Calculated properties

| Crystal | Theory | Remark | Result |
|---|---|---|---|
| amorphous Si81B19 oxynitride with 6% N | r²SCAN+rVV10 | a learned potential made the glass | density (d) 2.218 g/cc; modulus of elasticity 60.8 GPa; average cation coordination number 3.78; average bond distance 1.591 Å; formation energy -2.73 eV atom⁻¹ |
| non-crystalline Te35Se32Ge26S7 | r²SCAN with HSE06's shift | a learned potential made the glass | refractive index at 1550 nm 3.086 |
| non-crystalline Nb2O5-TiO2-GeO2 (molar ratio 40.8:42.3:16.9) | r²SCAN+rVV10 | a learned potential made the glass | density (d) 4.192 g/cc; modulus of elasticity 79.3 GPa; average cation coordination number 5.45; average bond distance 1.930 Å; formation energy -2.84 eV atom⁻¹ |
| amorphous Hf74Y15Si11 oxynitride with 20% N | r²SCAN+rVV10 | a learned potential made the glass | density (d) 8.339 g/cc; modulus of elasticity 142 GPa; average cation coordination number 5.92; average bond distance 2.117 Å; formation energy -3.24 eV atom⁻¹ |